Q: What does r2SCAN+rVV10 give for (0001)-oriented wurtzite GaN between shorted (110)-oriented tungsten electrodes (8 cation planes thick, bcc W strained to fit the film, single domain, planes counted from the interface that the polarization points away from) (remark: not checked against measurements; an interface reacted)?
A: The density of states at the Fermi level in cation plane 7 is 0.018 per eV per cation and the density of states at the Fermi level in cation plane 8 is 0.066 per eV per cation.